First-principles data

VCoSi (F4̄3m), +2.4% biaxial strain in the (001) plane by r2SCAN -> E_strained − E_unstrained 17.16 meV atom⁻¹, mean in-plane stress σ_∥ (positive = tensile) 8.621 GPa
Ba2GaAl (R3m) by PBEsol -> ΔH_f -0.31 eV per atom
Sr2TiRuO6 (Fm-3m) by SCAN -> magnetization M 0.20 μ_B/atom
Pb2Hg4Se3S3 (P1) by r2SCAN+rVV10 (remark: doubtful: it includes the strain energy of another functional's geometry) -> ΔH_f -0.29 eV per atom
SiSb₂S₄ (R3̄m) by rev-vdW-DF2 (remark: without LO-TO splitting) -> top zone-centre optical mode 295 cm-1
Ag₈CuNi (Cmmm), +3% biaxial strain in the (001) plane by r2SCAN -> lattice parameter a 4.169 Å, lattice constant b 20.16 Å, cell parameter along the c axis 3.863 Å, density 10.08 g/cm^3, mean distance to the closest neighbouring atom 2.720 Å, shortest center-to-vertex distance in the Cu coordination polyhedron 2.638 Å
MgZnPbSnS₄ (P2/m) by PBEsol0 (remark: doubtful: it includes the strain energy of another functional's geometry) -> ΔH_mix relative to Mg₂PbSnS₄ (P2/m) and Zn₂PbSnS₄ (P2/m) 4.925 meV atom⁻¹
ordered SnS₁.₇₅Te₀.₂₅ (R3m) by PET-OMat-S (machine-learned potential) -> lowest optical-branch frequency at the BZ center (negative for an imaginary mode) 58.17 cm-1
Ba₂Au (R3̄m) by PBEsol -> atomic volume 46.8 Å³/atom
VNO2F6 (Cmmm), at 2 GPa by vdW-DF2 -> atomic volume 11.5 Å³/atom
Rb₂PN₅ (Fmmm) by r2SCAN -> electron effective mass m* 1.08 m_e
Hf3InB (Pm-3m) by LDA -> density of states within about 0.2 eV of the Fermi energy 0.496 states/eV per atom
CsO (Cmce), +2.25% uniaxial strain along [010], other dimensions held by PBEsol -> lowest optical-branch frequency at the BZ center (negative for an imaginary mode) 33.19 cm-1, orientationally averaged electronic relative permittivity ε_r,∞ 3.353, long-wavelength refractive index n_∞ averaged over polarisation directions 1.831
ScSeO (Cmce) by r2SCAN+D3(BJ)-ATM -> density of states within about 0.4 eV of the Fermi energy 0.157 states/eV per atom
V₄AgAlC₂ (P6̄m2) by HSE06 -> density of states within about 0.2 eV of the Fermi energy 0.415 states/eV per atom
CaYNi₂ (P4/mmm), on the lattice of CaYPt2 by LDA -> density of states within about 0.2 eV of the Fermi energy 0.616 states/eV per atom, ⟨v_F⟩ 4.286 10⁵ m/s
NaMgTeI (P3m1) by PET-OMAD-S (machine-learned potential) -> Voigt–Reuss–Hill shear modulus 9.29 GPa, E_Hill 24.44 GPa, C11 38.46 GPa, C12 14.83 GPa, C13 13.15 GPa, C33 39.15 GPa
Cr3Si-type Ta₃Pt by PBEsol -> ΔH_f -0.42 eV per atom
Ba2Zn2O2SeTe (P3m1) by r2SCAN -> electron effective mass m* 0.24 m_e
TaWSe3S (Pm), -1.5% biaxial strain in the (001) plane by rMS-RPBEl -> density of states within about 0.2 eV of the Fermi energy 0.524 states/eV per atom
MgCu₂SiTe₄ (I4̄2m) by PET-OMat-S (machine-learned potential) -> bulk modulus K 48 GPa
CaZnSn (P6₃mc) by PBEsol (remark: without LO-TO splitting) -> top zone-centre optical mode 223 cm-1
CdSnPAs (I2₁2₁2₁), -2% biaxial strain in the (100) plane by PET-OMAD-S (machine-learned potential) -> lowest optical-branch frequency at the BZ center (negative for an imaginary mode) 48.65 cm-1
TaNi₂In (Fm3̄m) by r2SCAN+rVV10 -> ΔH_f -0.21 eV per atom